Formula & Space group & Case & Theory & Result & observed \\
\hline
pyrite-type MgTe$_{2}$ & - & - & r2SCAN & density 5.22 g/cm³; energy above competing phases -6 meV/atom; cohesive energy 2.80 eV/atom & - \\
V5Cr4Ru & P4/mmm & no spin & r2SCAN & density 7.56 g/cm³; cohesive energy 4.44 eV/atom; states at Fermi level 0.636 per eV per atom & - \\
Cd2Sn2Sb3P & C2 & - & r2SCAN+rVV10 & density 5.60 g/cm³; energy above competing phases 17 meV/atom; cohesive energy 2.75 eV/atom & - \\
Bi$_{4}$MnFe$_{3}$O$_{12}$ & P1, triclinic & - & r2SCAN+U & density 8.27 g/cm³; energy above competing phases 17 meV/atom & - \\
SrCoN & P42/mmc & - & r2SCAN & density 5.26 g/cm³; energy above competing phases 10 meV/atom; cohesive energy 4.35 eV/atom; states at Fermi level 0.06 per eV per atom & - \\
K$_{2}$CuAs & Cmcm, orthorhombic & - & r2SCAN+rVV10 & density 3.32 g/cm³; energy above competing phases -27 meV/atom; cohesive energy 2.70 eV/atom & - \\
tetragonal GeS2 & I-42d & - & r2SCAN+rVV10 & density 3.25 g/cm³; energy above competing phases -118 meV/atom; cohesive energy 3.80 eV/atom & GeS2 (orthorhombic, Fdd2): density 2.94 g/cm³ (single crystal); GeS2 (phase not stated): cohesive energy 3.63 eV per atom (heats of formation) \\
Mg$_{2}$C$_{3}$ & C2/m, monoclinic & - & r2SCAN & density 2.59 g/cm³; energy above competing phases 112 meV/atom; cohesive energy 5.14 eV/atom & density 2.58 g/cm³ (β, monoclinic) \\
Sc$_{3}$CO$_{2}$ & Immm, orthorhombic & - & r2SCAN & density 4.28 g/cm³; energy above competing phases -47 meV/atom; cohesive energy 6.79 eV/atom; states at Fermi level 0.22 per eV per atom & - \\
CaZnPb & P6$_{3}$/mmc, hexagonal & - & r2SCAN & density 6.62 g/cm³; energy above competing phases 45 meV/atom; cohesive energy 2.57 eV/atom; states at Fermi level 0.08 per eV per atom & - \\
MgFe$_{3}$O$_{5}$ & Cmcm, orthorhombic & - & r2SCAN+U & density 5.04 g/cm³; energy above competing phases 69 meV/atom & - \\
NdMn$_{2}$Ge$_{2}$ & I4/mmm, tetragonal & - & r2SCAN & density 6.97 g/cm³; energy above competing phases -123 meV/atom; states at Fermi level 0.45 per eV per atom & - \\
SrCu3Mn4O12 & Im-3 & - & r2SCAN+U & density 6.02 g/cm³; energy above competing phases 16 meV/atom; states at Fermi level 0.02 per eV per atom & - \\
InAsTe$_{3}$ & Cmc2$_{1}$, orthorhombic & - & rev-vdW-DF2 & density 6.29 g/cm³; energy above competing phases 13 meV/atom & - \\
double perovskite Ba2YBiO6 & Fm-3m & - & r2SCAN & density 6.97 g/cm³; energy above competing phases 7 meV/atom; cohesive energy 5.42 eV/atom & - \\
NaAgF$_{4}$ & I4/mcm, tetragonal & - & r2SCAN & density 4.37 g/cm³; energy above competing phases -87 meV/atom; cohesive energy 3.12 eV/atom & density 4.23 g/cm³ (KBrF4 type, powder, X-ray density) \\